First-principles data

At the r2SCAN+rVV10 level, hexagonal La2O3(0001), originally bare, with an adsorbed HCl density of 3.3 nm⁻² (1.20 nm² supercell) (remark: a rebuilt layer, which a real surface needn't reach; from a provisional projection) shows a mean ICOHP of the intact back bonds to La before the modification (surface O bonded to 1 H of the added atoms) of -3.63 eV and a mean ICOHP of the intact back bonds to La after the modification (surface O bonded to 1 H of the added atoms) of -2.48 eV.